Formula	Space group	Case	Functional	Remark	Result	observed
Mg3P2 (magnesium phosphide)	P-3m1	-1% biaxial strain in the (0001) plane	PBEsol	-	a-axis length 4.095 angstrom; cell length c 6.522 angstrom; theoretical density 2.364 g/cm3; average nearest-neighbor distance 2.562 angstrom; shortest P–neighbor distance in the first coordination shell 2.501 angstrom; longest center-to-vertex distance in the P coordination polyhedron 2.805 angstrom	unstrained Mg3P2 (Mn2O3 type, Ia-3): density = 2.058 g/cm³ (X-ray)
Li2Fe3NbO8	R-3m	-	PBE	not the ground state	formation energy per atom -1.74 eV atom⁻¹	-
ordered Si0.5Ge0.5	P3m1	+1% uniaxial strain along [0001]	PBEsol	-	a-axis length 3.925 angstrom; cell length c 9.713 angstrom; theoretical density 3.871 g/cm3; average nearest-neighbor distance 2.398 angstrom; shortest Si–neighbor distance in the first coordination shell 2.368 angstrom; longest center-to-vertex distance in the Si coordination polyhedron 2.421 angstrom	-
Na4BaCS	P-6m2	on the lattice of Na4SrCS	r2SCAN	-	near-Fermi-level density of states (DOS, window half-width ≈ 0.2 eV) 0.399 states/eV per atom	-
ordered Cd0.5Zn0.5Te	Pmn2_1	-1% biaxial strain in the (001) plane	GLLB-SC	-	theoretical band-gap energy 1.50 eV	-
PbHgSe2	P3m1	-	LDA	doubtful	CBM effective mass 0.09 m_0	-
KCuAgI3	Pmm2	-	PBE	-	cell volume per atom 35.1 Å³ per atom	-
Ga2AlAs3	I-4m2	-	PBE	-	Debye temperature derived from elastic moduli 341.5 K	-
ordered Hf0.25Ti0.75N	P4/mmm	+1.5% biaxial strain in the (100) plane	MACE-MPA-0 (machine-learned potential)	-	cell volume per atom 10.4 Å³ per atom	-
ordered Na0.75Li0.25Ge	Pnma	-	PBEsol	doubtful	CBM effective mass 0.35 m_0	-
zinc blende cadmium telluride	F-43m	+2.4% uniaxial strain along [110]	revPBE	-	theoretical band-gap energy 0.70 eV	unstrained CdTe (zinc blende, F-43m): band gap = 1.5 eV
wurtzite aluminium phosphide	-	at 1.5 GPa	PBE+D3	-	static dielectric constant ε_0 10.2	AlP (zincblende, F-43m) at ambient pressure: static permittivity = 9.8
LuCoSi2O7	Cmme	-	r2SCAN	-	maximum site-projected spin moment 1.870 μB	-
TaNbO5	P2_1/m	+3.38% shear strain between [010] and [100]	PBE	-	theoretical band-gap energy 2.27 eV	-
In2NiSn	Fm-3m	-	PBE	-	cell volume per atom 21.9 Å³ per atom	-
ordered Ga0.5Al0.5N	P3m1	+1% uniaxial strain along [1-100]	PET-OMat-S+D3(BJ) (machine-learned potential)	-	cell volume per atom 11.0 Å³ per atom	-